DFT results

Formula & Space group & System & Theory & Median mean free path Λ of thermal energy carriers [nm] & Median phonon group velocity (heat-carrying modes) [km s⁻¹] & τ$_{median}$ of heat-conducting phonons [ps] \\
\hline
YbAgO2 & R-3m & at 600 K & r2SCAN & 14 & 2.5 & 6.0 \\
monoclinic MgO$_{12}$Ru$_{2}$Sr$_{6}$ & C2/m, no. 12 & at 300 K & r2SCAN & 30 & 3.3 & 9.5 \\
Sr2LaSbO6 & P21/c & at 600 K & r2SCAN & 9.3 & 2.8 & 2.7 \\
tetragonal BiGaNi$_{2}$Ti$_{2}$ & I$\bar{4}$2d, no. 122 & at 300 K & r2SCAN & 92 & 2.8 & 26 \\